DFT results

fcc Cu Σ3(111)[1-10] symmetrical tilt grain boundary with In solute (solute at its minimum-energy site, area per solute 0.66 nm²) was studied in r²SCAN, where its r_min(In–Cu) measured from the solute equals 2.60 Å, its q_Bader of the In solute equals 0.42 e and its volume of the Voronoi polyhedron around the In solute equals 12.6 Å³.